compound; space group; functional; remark; highest optical phonon frequency at Γ [cm-1]
cubic Hg₃MgS₄; P4̄3m; DFT-PBEsol; without LO-TO splitting; 326